Simulation summary

1. CrP4 (C2/m): r2SCAN meta-GGA energy of formation -0.31 eV per atom
2. C₅H₁₀ErNO₈ (P2₁): r2SCAN+rVV10 shifted to the HSE06 gap refractive index at 589 nm (along b) 1.62, refractive index at 589 nm (at 47° from c) 1.63, refractive index at 589 nm (at 37° from a) 1.67
3. Th₃PuO₈ (R-3m): r2SCAN shifted to the HSE06 gap refractive index at 589 nm (across c) 2.19, refractive index at 589 nm (along c) 2.12
4. Pa₃PuN₇ (Cmcm): r2SCAN meta-GGA volume 14.1 Å³ per atom
5. Ca₅ZnGa₄ (P4/mmm): r2SCAN meta-GGA mean Bader charge (Ca) 1.30 e, mean Bader charge (Zn) -1.22 e, mean Bader charge (Ga) -1.32 e
6. Rh₂IrZn₈ (Immm): r2SCAN meta-GGA states at Fermi level with spin-orbit coupling 0.24 per eV per atom, cohesive energy with spin-orbit coupling 2.92 eV/atom
7. La₂GaSi₂ (C2/m): r2SCAN meta-GGA absorption of a small sphere in water (400 to 700 nm) 15 μm²/μm³, absorption of a small sphere in water (700 to 1350 nm) 5.9 μm²/μm³
8. Y5Sn11 (Immm): r2SCAN meta-GGA energy of formation -0.59 eV per atom
9. K₃PaSn₂S₆ (C2/m): r2SCAN+rVV10 volume 26.8 Å³ per atom
10. Mg3Ti9O20 (P1): r2SCAN+U magnetisation 0.032 T
11. CeSeCl (P2₁/c): HSE06 hybrid DFT computed least direct gap 3.24 eV
12. Nb₅PdAu₄ (P4/mmm): r2SCAN meta-GGA elastic constant (C11) 286 GPa, elastic constant (C12) 114 GPa, elastic constant (C13) 169 GPa, elastic constant (C33) 280 GPa, elastic constant (C44) 116 GPa, elastic constant (C66) 35.6 GPa
13. Rh₄AuZnGa₂ (P4/mmm): r2SCAN meta-GGA interband ε2 (0.5 eV) 54, interband ε2 (0.75 eV) 32, interband ε2 (1 eV) 24, interband ε2 (1.25 eV) 22, interband ε2 (1.5 eV) 21, interband ε2 (2 eV) 20
14. CsNaPtBr₆ (P312): r2SCAN + spin-orbit coupling valence spin splitting 90 meV, conduction spin splitting 13 meV
15. Ca2AgSn (P4/mmm): r2SCAN meta-GGA permittivity at 633 nm (ε1) -5.0, permittivity at 633 nm (ε2) 11
16. MgMnAu₂O₆ (C2/c): r2SCAN+U nearest neighbours (Mn–O) 1.81 Å, nearest neighbours (Au–O) 1.97 Å, nearest neighbours (Mg–O) 2.05 Å
17. Na₂AcTcN₄ (Pmn2₁): r2SCAN shifted to the HSE06 gap refractive index at long wavelengths 2.34, electronic permittivity 5.49, refractive index at 589 nm 2.52, birefringence at long wavelengths 0.165, birefringence at 589 nm 0.211, Abbe number 8.9
18. Hf₃NiIr₂Ga₂Al (Amm2): r2SCAN meta-GGA unscreened plasma energy of free electrons 1.88 eV, least unscreened plasma energy over polarisations 0.96 eV, lowest plasmon 17.64 eV, sunlight absorbed by an opaque piece 46 %, daylight through a 10 nm film 23 %, width of hyperbolic range 0.00 eV
19. double perovskite Ba₂ZnOsO₆: r2SCAN meta-GGA interband ε2 (0.5 eV) 1.6, interband ε2 (0.75 eV) 0.15, interband ε2 (1 eV) 0.00, interband ε2 (1.25 eV) 0.00, interband ε2 (1.5 eV) 0.00, interband ε2 (2 eV) 0.27
20. Rb2Li2SiO4 (P-1): r2SCAN meta-GGA elastic constant (C44) 31.3 GPa, elastic constant (C55) 28.7 GPa, elastic constant (C66) 20.7 GPa, elastic constant (C14) -2.9 GPa, elastic constant (C15) 6.0 GPa, elastic constant (C16) -3.6 GPa
21. Ca₃Ir₃Zn (Cmcm): r2SCAN meta-GGA states at the Fermi level per eV per atom of its element (Ca 3d) 0.13, states at the Fermi level per eV per atom of its element (Ir 5d) 0.68, states at the Fermi level per eV per atom of its element (Zn 3d) 0.021
22. LuPtP (P-6m2): r2SCAN meta-GGA shear modulus 48.2 GPa, Young's modulus 130 GPa, Poisson ratio 0.35, density 12.2 g/cm³, hydrostatic bulk modulus 134 GPa, universal anisotropy index 0.61
23. La₄SiSbN (Cmcm): r2SCAN+rVV10 field gradient Vzz (Si) -1.50 ×10²¹ V/m², field gradient's asymmetry (Si) 0.62, field gradient Vzz (Sb) 5.15 ×10²¹ V/m², field gradient's asymmetry (Sb) 0.48, quadrupole coupling size (Sb) 67.6 MHz, highest NQR line (Sb) 19.5 MHz
24. Au₃Sb₂ (P-3m1): r2SCAN meta-GGA absorption of a small sphere in water (400 to 700 nm) 10 μm²/μm³, absorption of a small sphere in water (700 to 1350 nm) 2.8 μm²/μm³